According to DFT (r2SCAN), tetragonal In4Bi3Sb in I4mm, #107 (remark: doubtful: it relaxed to a cell whose proportions differ from the given one's by over 8%) has a density of states within about 0.4 eV of the Fermi level of 0.319 states/eV per atom and an energy of mixing from InBi and InSb in the P4/nmm structure of 1.168 meV/atom. At the r2SCAN+SOC level, a neutral Nb vacancy (site 2 of 3) in Nb10Ge7 in P-31m (34-atom cell) shows a density of states within about 0.4 eV of the Fermi level of 0.516 states/eV per atom. At the vdW-DF2 level, Fe14CoNi in I4/mmm shows a density of states within about 0.4 eV of the Fermi level of 0.974 states/eV per atom, a spin polarisation near the Fermi level of -5.56 %, a largest spin moment on one atom of 2.531 μB and an energy of mixing from Fe7Co and Fe7Ni in the P4/mmm structure of -1.333 meV/atom. According to DFT (r2SCAN), a Cu dopant on a Ni site (CuNi) in half-Heusler ZrNiBi (site fraction 1/8) (remark: doubtful: the cell may not be fully relaxed) has a density of states within about 0.4 eV of the Fermi level of 0.668 states/eV per atom. At the DFT (PBEsol) level, the neutral Ta vacancy (VTa) in orthorhombic HfTa2C2 in Immm, #71 (35-atom simulation cell) shows a density of states within about 0.4 eV of the Fermi level of 0.351 states/eV per atom. According to WC, an Ir dopant on a Pd site (IrPd) in 1T-PdTe2 (x_Ir = 25%) has a density of states within about 0.4 eV of the Fermi level of 0.418 states/eV per atom. According to GFN1-xTB (tight binding), monoclinic Zr2S3 in C2/m, #12 has a density of states within about 0.4 eV of the Fermi level of 2.410 states/eV per atom. According to hybrid DFT (HSE06), trigonal In3Au3PdSn2 in P3m1, #156 has a density of states within about 0.4 eV of the Fermi level of 0.296 states/eV per atom. At the OFR2 level, a Pt dopant on an Au site (PtAu) in monoclinic Mg2Y3Au2AgIn in Cm, #8 (site fraction 1/6) shows a density of states within about 0.4 eV of the Fermi level of 0.664 states/eV per atom. According to hybrid DFT (HSE06), tetragonal Mg2La2Bi2O in I4/mmm, #139 has a density of states within about 0.4 eV of the Fermi level of 0.371 states/eV per atom. According to r2SCAN+rVV10+SOC, cubic RhZnSb in F-43m, #216 has a density of states within about 0.4 eV of the Fermi level of 0.511 states/eV per atom. At the DFT (r2SCAN) level, the neutral O vacancy (Vac(O)) (next to 2 Cr and 4 Mg) in tetragonal Mg6VCrO8 in P4/mmm, #123 (32-atom simulation cell) shows a density of states within about 0.4 eV of the Fermi level of 0.046 states/eV per atom, a spin polarisation near the Fermi level of 96.45 %, a net spin moment of the cell of 2 μB and a largest spin moment on one atom of 3.335 μB.